DFT results

- W3AlC2 in P63/mmc: WC electronic DOS in a window of about ±0.4 eV centered on the Fermi energy 0.651 states/eV per atom
- A15 Nb3Au, substitutional copper impurity at the gold site, 1-in-8 replacement: r2SCAN electronic DOS in a window of about ±0.4 eV centered on the Fermi energy 1.107 states/eV per atom
- NbWTe3S, nanosheet: LDA (remark: doubtful) electronic DOS in a window of about ±0.4 eV centered on the Fermi energy 0.538 states/eV per atom
- PtRh2Co3 in P1: r2SCAN electronic DOS in a window of about ±0.4 eV centered on the Fermi energy 0.849 states/eV per atom, spin polarization P close to the Fermi level -50.42 %, maximum spin magnetic moment on a single atom 2.196 Bohr magnetons